HSE06 predicts that Hᵢ⁰ in Rh₂Cu₅ (space group P1̄, #2) (periodic cell with 28 atoms) has a N(E) within ~0.4 eV of EF of 0.486 states/eV per atom.
LDA predicts that Auᵢ⁰ in trigonal barium silicide (periodic cell with 27 atoms) has a N(E) within ~0.4 eV of EF of 0.312 states/eV per atom.
HSE06 gives Cd(Zn) in Pt₅PdZn₂ (space group Pbam, #55) (sublattice concentration 1/8) a N(E) within ~0.4 eV of EF of 0.649 states/eV per atom.
r2SCAN+SOC gives V(Pd)⁰ (site 3 of 4) in MgHf₂Pd₉ (space group P4/mmm, #123) (periodic cell with 24 atoms) a N(E) within ~0.4 eV of EF of 0.430 states/eV per atom.
PBEsol predicts that V(In)⁰ (site 3 of 3) in In₅Sn₃ (space group P4/mmm, #123) (periodic cell with 32 atoms) (remark: doubtful) has a N(E) within ~0.4 eV of EF of 0.473 states/eV per atom.
r²SCAN gives a vanadium-for-titanium substitution in Sc₄TiIr₅ (space group P4/mmm, #123) (sublattice concentration 1/4) a N(E) within ~0.4 eV of EF of 0.407 states/eV per atom, a spin polarisation near the Fermi level of 10.62 %, a total spin magnetic moment of the cell of 2.432 μ_B and a largest atomic spin magnetic moment of 1.778 μ_B.
r2SCAN+rVV10 gives Hf₄Ni₂AsP (space group P1̄, #2) a N(E) within ~0.4 eV of EF of 0.575 states/eV per atom.
r2SCAN+rVV10+SOC predicts that RhSn2 (space group I4/mcm) has a N(E) within ~0.4 eV of EF of 0.354 states/eV per atom.
PBEsol predicts that F substituting for N in TaNbCN (space group P3m1) (11.1% F) has a N(E) within ~0.4 eV of EF of 0.446 states/eV per atom.
HSE06 predicts that Ta(Ti) in WTiC₂ (space group Pmm2, #25) (sublattice concentration 1/8) has a N(E) within ~0.4 eV of EF of 0.411 states/eV per atom.
HSE06 gives MgYScPd₃ (space group I4/mmm, #139) a N(E) within ~0.4 eV of EF of 0.408 states/eV per atom, a Hill-averaged shear modulus GH of 34.26 GPa, a Hill-averaged Young's modulus of 92.08 GPa, a Hill-averaged Poisson ratio of 0.344, a longitudinal sound velocity vl (polycrystalline) of 4.505 km/s and an aggregate shear-wave velocity VS of 2.196 km/s.
PBEsol predicts that Sr3Co2RhIr3Ge6 (space group F222) has a N(E) within ~0.4 eV of EF of 0.410 states/eV per atom and an energy of mixing ΔE_mix (reference states: SrRhIrGe₂ and SrCoIrGe₂, both in space group I4̄m2) of -1.108 meV/atom.